crystal & system & functional & remark & removal energy at the easiest site found, with any ligands taken from the surface [eV] \\
\hline
NbN(100) slab, initially bare, with H surface coverage of 20.6 atoms per square nanometre & removal of one surface atom as NH3(g), 0.78 nm² cell & RPBE//r²SCAN+rVV10 & not checked against measurements; a rebuilt layer, which a real surface needn't reach; an upper bound & 0.47 \\